DFT results

Within r2SCAN+rVV10, bis(hexafluoroacetylacetonato)palladium adsorbed on α-cristobalite SiO2(101) with 4.9 single silanols per nm² (coverage 0.61 per nm², intact) is found to have a slab deformation energy of 0.21 eV, an adsorbate strain energy (distortion/interaction analysis) of 0.07 eV, an interaction energy of adsorbate and substrate frozen in their adsorbed geometries of -1.50 eV and a nonlocal dispersion contribution to the adsorption energy of -0.78 eV.

A Zn atom (bonded to 4 O; 3.96 Å from the defect) at interstitial H (charge +1; as a hydroxyl; nearest metals Zn at 2.5 Å, Ga at 2.6 Å, In at 2.6 Å, Zn at 2.9 Å and In at 3.1 Å) in a-InGaZnO4 obtained at a quenching rate of 270 K ps⁻¹ was studied in LAK on r2SCAN geometries (remark: such values missed their lab check; a learned potential made the glass; the sign means little, as η is near 1), where its C_Q(⁶⁷Zn) equals -27.0 MHz.

A H–N defect pair (H_i–N_i) in monoclinic hafnia (P2_1/c, No. 14) (net spin 1 μB at charge +1 and 0 μB at charge 0, in a metastable form at charge +1) was studied in HSE06 hybrid DFT (remark: one charge is never the lowest (negative U)), where its (0/1+) charge transition level above the VBM equals 1.38 eV and its (0/1+) charge transition level below the CBM equals 4.34 eV.

the reaction Ru(C2H5)Cp(CO)2* → Ru(C2H4)Cp(CO)2* + H* on Ru(0001) precovered with 5.0 O per nm² (1.59 nm² cell) was studied in optB88-vdW//rev-vdW-DF2 (remark: the same calculation in rev-vdW-DF2 missed its lab check on clean surfaces' barriers), where its reaction barrier measured from the adsorbed reactant equals 0.94 eV, its ETS − E(gas-phase reactant) equals -1.16 eV and its transition-state destabilization relative to the clean surface, both energies referenced to the gas (positive = less stable) equals 0.72 eV.

Within transition-state theory on r2SCAN+rVV10, the reaction SiH3(g) + Cl* → SiH3Cl(g) (abstraction by a radical) at a surface Si atom on Cl-covered Si(111) (1.15 nm² cell) (remark: this method missed its lab check on barriers; a barrierless path may exist) is found to have a log10 of the reaction rate per free site (s⁻¹) from the gas phase at 1 Torr and 400 °C of 3.6, a log10 of the reaction rate per free site (s⁻¹) from the gas phase at 1 Torr and 600 °C of 3.8, a log10 of the reaction rate per free site (s⁻¹) from the gas phase at 1 Torr and 800 °C of 4.0 and a log10 of the reaction rate per free site (s⁻¹) from the gas phase at 1 Torr and 1000 °C of 4.1.